Compound	Space group	Case	Functional	Result
tetragonal Si1 V7	I4/mmm	(1 0 0) surface plane, 10.5 Å thick	r²SCAN	surface energy 2.6 J/m2
orthorhombic Ba2 Ga3 Pt4 Sb1	C222	substitutional zinc impurity at the platinum site (Zn_Pt) (site 1 of 3), substitution level 1/12	PBEsol	substitution energy 1.0 eV